| compound | symmetry | theory | remark | result |
|---|---|---|---|---|
| AuNi5 | P4/mmm, tetragonal | r2SCAN | without LO-TO splitting | ω_max(Γ) 277 cm-1 |
| NiRuMo2 | I4/mmm, tetragonal | PET-OMat-S (machine-learned potential) | - | V/N 14.0 A^3/atom |
| TaNa7O6 | R3, rhombohedral | PBEsol | - | static dielectric constant 12.3 |
| ordered Mo0.5W0.5Se2 | P-6m2, hexagonal | r2SCAN+D3(BJ) | - | lattice parameter a 3.299 Å; unit-cell parameter c 13.04 Å; crystallographic density Dx 8.045 g/cm3; mean nearest-neighbour distance 2.527 Å; mean bond length at the Se site for 3-fold coordination 2.527 Å |